Simulation summary

Formula	Space group	Case	Method	Remark	Result
Ti₂VMo₂	I4/mmm, no. 139	(110) surface plane, slab: large	BEEF-vdW, on RPBE's structures	-	H adsorption energy (BEEF-vdW) -0.83 eV
alpha-Co	P6₃/mmc, no. 194	(0001) surface plane	BEEF-vdW, on RPBE's structures	-	O adsorption energy (BEEF-vdW) -0.16 eV
K₂HgO₂	I4/mmm, no. 139	(110) surface plane	DD-RSH-CAM, as a correction to r2SCAN+rVV10	-	DD-RSH-CAM ionization potential 6.35 eV; electron affinity (EA) from the DD-RSH-CAM hybrid functional 1.03 eV
Ba₃PtGa₂	C2/c, no. 15	-	r2SCAN	-	G 11 GPa; Young's modulus (Y) 31 GPa
Zr5NbC6	C2/m	interstitial B	r2SCAN	-	net spin moment change of the simulation cell after inserting one boron atom 0.00 μB
Dy₃Sb₂Se	Immm, no. 71	-	RPBE	+0.48 eV on another face	ΔE_H (RPBE) 0.16 eV
Tl₂Hg₅Te₈	I4̄m2, no. 119	(111) surface plane	r2SCAN+rVV10	-	surface energy σ 0.3 J/m²
KMgAs	P4/nmm, no. 129	-	r2SCAN+rVV10	-	atomic volume 26 A^3/atom